First-principles data

Q: What does PET-MAD-S 1.6 (machine-learned potential) give for PtScLaSi2 in I-4m2, No. 119 (remark: without LO-TO splitting)?
A: The maximum zone-center phonon frequency (no LO-TO splitting) is 366 cm⁻¹.

Task: estimate the HSE06 result for HfAu in P4/nmm.
Answer: frequency of the lowest Γ-point optical mode (negative values denote imaginary frequencies) 98.36 cm⁻¹

Task: estimate the PBEsol result for In2Al2P3As in Cmm2.
Answer: volume per atom 23.4 A^3/atom

Task: estimate the MACE-MPA-0 (machine-learned potential) result for Ru4Nb5Hf3 in I4/mmm, No. 139.
Answer: formation enthalpy -0.27 eV/atom

Q: What does PET-MAD-S 1.6 (machine-learned potential) give for Au2Cs4PAs in Amm2, No. 38?
A: The volume per atom is 36.2 A^3/atom.

Task: estimate the HSE06 result for LaBaNO in R3m, No. 160 (ε_biax = +1.5% in the (10-10) plane).
Answer: cell parameter along the c axis 19.32 Å, density ρ 6.319 g/cm^3, mean nearest-neighbour distance 2.555 Å, shortest O–neighbor distance in the first coordination shell 2.596 Å, maximum first-shell bond length around oxygen 2.827 Å and strain perpendicular to the (10-10) plane -1.266 %

Task: estimate the r2SCAN result for Ga2Se2Te in I41md, No. 109 (uniaxial strain ∥ [001]: -0.5%) (remark: without LO-TO splitting).
Answer: maximum zone-center phonon frequency (no LO-TO splitting) 285 cm⁻¹

Task: estimate the r2SCAN result for silver indium ditelluride (AgInTe2) in R-3m, No. 166 (fixed AgBiTe2 cell).
Answer: average Fermi velocity 5.137 10⁵ m/s

Task: estimate the optB86b-vdW result for Al2Ga2SnAs2Se in C2.
Answer: conduction-band effective mass 0.06 mₑ

Q: What does PET-OMat-S (machine-learned potential) give for L12 PtNi3 in Pm-3m?
A: The volume per atom is 12.1 A^3/atom.

Task: estimate the r2SCAN result for FeMn2Ti3 in P4/mmm, No. 123 (remark: doubtful).
Answer: magnetization M 0.34 μB/atom

Q: What does PBEsol give for Ni2Ga2Ge in P-3m1?
A: The second-order elastic constant C33 is 267.8 GPa, the second-order elastic constant C44 is 66.79 GPa, the Drude plasma energy ħω_p averaged over directions is 4.985 eV, the Drude plasma frequency for light polarized in the basal plane is 5.523 eV, the free-carrier plasma energy in the c direction is 3.680 eV and the direction-averaged resistivity scaling figure of merit (ρ0λ) is 15.20 10⁻¹⁶ Ω m².

Q: What does PBEsol give for LaRa2SbO6 in R-3, No. 148 (+1.5% axial strain along [11-20] at fixed cross-section)?
A: The strain energy per atom is 2.265 meV/atom and the σ (uniaxial, tension positive) is 2.891 GPa.

Task: estimate the G0W0+BSE result for YAuS2 in R-3m.
Answer: n at 589 nm including e–h interaction 2.718

Q: What does evGW@r2SCAN give for SnSSe in P21/m, No. 11?
A: The calculated smallest valence-to-conduction band gap at the same k-point is 2.070 eV.

Task: estimate the HSE06 result for Co2Al2Ge in P-3m1.
Answer: second-order elastic constant C33 314.0 GPa, second-order elastic constant C44 106.3 GPa, Poisson's ratio (Voigt–Reuss–Hill average) 0.255, longitudinal sound velocity vl (polycrystalline) 6.984 km s⁻¹, polycrystalline transverse sound velocity 4.005 km s⁻¹ and Debye temperature from elastic constants 562.8 K

Q: What does HSE06 give for RuTaAs in F-43m, No. 216 (ε_biax = +1.5% in the (111) plane)?
A: The calculated band gap is 1.20 eV.

Task: estimate the PBEsol result for Sr4Sb2O in I4mm, No. 107 (uniaxial strain ∥ [001]: +1%).
Answer: frequency of the lowest Γ-point optical mode (negative values denote imaginary frequencies) 66.62 cm⁻¹

Task: estimate the r2SCAN-L result for SnNi5 in Cmmm, No. 65 (remark: doubtful: it includes the strain energy of another functional's geometry).
Answer: formation enthalpy -0.06 eV/atom

Q: What does r2SCAN give for dolomite-type BaB2SnO6?
A: The total (electronic + ionic) dielectric constant is 10.1.
In the lab, it shows a static permittivity of 8.5 (ceramic, commercial LTCC product).

Q: What does PBEsol give for magnesium titanium trioxide (MgTiO3) in Pnma, No. 62 (fixed MgSiO3 cell)?
A: The frequency of the lowest Γ-point optical mode (negative values denote imaginary frequencies) is -97.64 cm⁻¹.

Task: estimate the PET-OMAD-S (machine-learned potential) result for Ca2Ru in Fm-3m.
Answer: longitudinal sound velocity vl (polycrystalline) 3.827 km s⁻¹, polycrystalline transverse sound velocity 1.484 km s⁻¹ and Debye temperature from elastic constants 169.8 K

Q: What does PBEsol give for BiAgF4 in I41/amd, No. 141 (biaxially strained by +2.4% in the (001) plane, cell otherwise fixed) (remark: without LO-TO splitting)?
A: The maximum zone-center phonon frequency (no LO-TO splitting) is 393 cm⁻¹.

Task: estimate the DSH result for ZnMg5O6 in P-3m1, No. 164 (P = 20 GPa).
Answer: calculated smallest valence-to-conduction band gap at the same k-point 7.994 eV